DFT results

- CdAgCu [I4mm, no. 107]: HISS+SOC density of states within about 0.2 eV of the Fermi level 0.229 states/eV per atom, mean Fermi velocity 14.19 10⁵ m/s
- MnCoPtNi [Pmmm, no. 47], +1.5% biaxial strain in the (001) plane: r²SCAN lattice constant a 3.595 Å, lattice constant b 3.798 Å, lattice constant c 3.822 Å, density 11.70 g/cm³, mean distance to the nearest neighbour 2.615 Å, shortest distance from Co to its first shell of neighbours 2.615 Å
- AlSbO4 [Cmcm]: r²SCAN density 5.101 g/cm³, mean distance to the nearest neighbour 1.865 Å, lattice constant a 5.411 Å, lattice constant b 8.629 Å, lattice constant c 5.933 Å, mean distance from the Sb site to its 4 nearest neighbours 1.887 Å
- MgGa2Se4 [P-42m, no. 111]: PBEsol+D3(BJ) formation energy -0.71 eV per atom
- SbGa3N3As [P3m1, no. 156]: HSE volume 16.8 Å³ per atom
- PtPd2 [Cmcm, no. 63]: PET-OMat-S (machine-learned potential) (remark: without LO-TO splitting) highest zone-center phonon 207 cm⁻¹
- AlInGaBAs4 [Pm, no. 6], at 1.5 GPa: HSE (remark: without LO-TO splitting) highest zone-center phonon 595 cm⁻¹
- CaSe3 [Pc, no. 7]: HSE volume 26.3 Å³ per atom
- ScPtCo4 [F-43m, no. 216]: SevenNet-l3i5 (machine-learned potential) (remark: without LO-TO splitting) highest zone-center phonon 348 cm⁻¹
- PdAg [P-6m2]: PET-OMAD-S (machine-learned potential) bulk modulus 151 GPa
- Pd8Zn [I4/mmm, no. 139]: PET-MAD-S 1.6 (machine-learned potential) bulk modulus 168 GPa
- Mg2AuAs [Fm-3m, no. 225]: GGA-PBEsol bulk modulus 76 GPa